Calculated properties

[PBEsol on HSE06 geometries] hexagonal La2O3, F_O–V_O pair, charge -3, spin 1, on the O site with 6 La at a mean 2.73 Å and the O site with 4 La at a mean 2.39 Å, about C1 symmetry, nucleus: La with 6 O at 2.41 to 2.94 Å, 3.71 Å from the atom with the most spin (remark: hardly checked against measurements for such a metal; the ground state is unsure; the orbital term is left out, and may be large; the isotropic part lacks core polarization): isotropic hyperfine constant a_iso of ¹³⁹La = -0.64 MHz, anisotropic HF constant b of ¹³⁹La (defined by A∥ = a + 2b) = -3.10 MHz